BaMgS2 in P21/c; r2SCAN+rVV10; electron effective mass 0.98 m_e
C₃H₈INO₂ in P2₁/c; r2SCAN+rVV10; electron effective mass 8.00 m_e
Ba₂EuB₆O₁₂ in R3̄; r2SCAN meta-GGA; electron effective mass 0.57 m_e
CdSO3 in P21/c; r2SCAN meta-GGA; electron effective mass 0.90 m_e
Ba₂GeTe₂F₂ in P4̄m2; r2SCAN+rVV10; electron effective mass 0.33 m_e
Fr₂IrF₆ in I4/mmm; r2SCAN meta-GGA; electron effective mass 16.00 m_e
ordered Cs₀.₅Rb₁.₅O in Pn3̄m; r2SCAN+rVV10; electron effective mass 0.37 m_e
C₁₃H₁₄N₂ in P1̄; r2SCAN+rVV10; electron effective mass 3.20 m_e